DFT results

Formula & Space group & Method & Mean Ba–neighbor distance (8 nearest neighbors) [angstrom] \\
\hline
orthorhombic BaO8Sr3 & Fmmm & HSE06 & 2.693 \\